Simulation summary

Task: estimate the transition-state theory on optB88-vdW//r2SCAN+rVV10 result for the reaction O-[C2H6ClSi]* + MoO2Cl2 → O-MoOCl2(O[C2H6ClSi])* at a full inhibitor layer of dichlorodimethylsilane (bound by SiMe2Cl2 + H* → SiC2H6Cl* + HCl; 2.8 per nm²) on amorphous SiO2 with 4.1 OH/nm² (supercell area 1.45 nm², p_gas = 10 Pa) (remark: not checked against measurements; one patch of a glass that a learned potential made; the product can fall back, so it assumes a further step that takes 1 s; the slab has a lower form; with estimated vibrations).
Answer: log10 of the net turnover frequency in s⁻¹ at 250 °C, neglecting competing reactions -11.2, log10 of the net turnover frequency in s⁻¹ at 400 °C, neglecting competing reactions -10.6 and log10 of the net turnover frequency in s⁻¹ at 550 °C, neglecting competing reactions -11.2